Simulation summary

(101)-oriented alpha-cristobalite SiO$_{2}$ with 4.9 Q3 Si-OH surface sites per nm², band of the bend of OH bonded to Si (mixed with the rock of CH3 bonded to Si; Si-O stretch of OH bonded to Si; 2 modes per cell) at the reacting site after the step O-H* + SiMe3(NMe2) → O-SiMe3* + HNMe2, 1.6 nm² cell by DFT-PBEsol (remark: such values missed their lab check in r2SCAN+rVV10; the product may have lower forms) → mean harmonic wavenumber weighted by IR intensity 878 cm⁻¹
a-Si$_{3}$N$_{4}$ surface (4.3 NH$_{2}$ nm⁻², 4.3 NH nm⁻²), band of the antisymmetric C-H stretch of CH3 bonded to N (the 2nd highest in wavenumber of 3 such; 4 modes per cell) at the reacting site after the step N-H* + Hf(NMe2)4 → N-Hf(NMe2)3* + HNMe2, 1.2 nm² cell by DFT-PBEsol (remark: such values missed their lab check in r2SCAN+rVV10; one small patch, and a learned potential made the glass; the product may have lower forms) → mean harmonic wavenumber weighted by IR intensity 2968 cm⁻¹
amorphous InGaZnO4 with 6.9 OH per nm², band of the Zn-O stretch of O bonded to two Ga and two Zn (mixed with the Zn-C stretch of CH2 bonded to C and Zn; one mode per cell) at the reacting site after the step O-H* + ZnEt2 → O-ZnEt* + C2H6, 1.2 nm² cell by r2SCAN+rVV10 (remark: such values missed their lab check in r2SCAN+rVV10; one small patch, and a learned potential made the glass; noisy force constants; the product may have lower forms) → harmonic frequency 583 cm⁻¹, vibrational wavenumber in the harmonic approximation with hydrogen exchanged for deuterium 576 cm⁻¹
H-terminated Si(111) (apart from the reaction site), band of the bend of SiH bonded to three Si (2 modes per cell) at the reacting site after the step SiH2Cl2(g) → SiH2Cl* + Cl* (at two neighbouring top atoms (bare Si and bare Si)), 1.2 nm² cell by r2SCAN+rVV10 (remark: the product may have lower forms) → mean harmonic wavenumber weighted by IR intensity 626 cm⁻¹, vibrational wavenumber in the harmonic approximation with hydrogen exchanged for deuterium 466 cm⁻¹
adsorbate-free Ir(111), band of the symmetric C-H stretch of CH3 bonded to Si (3 modes per cell) at the reacting site after the step SiHMe3 → SiMe3* + H*, 1.0 nm² cell by DFT-PBEsol (remark: such values missed their lab check in r2SCAN+rVV10; the product may have lower forms) → mean harmonic wavenumber weighted by IR intensity 2910 cm⁻¹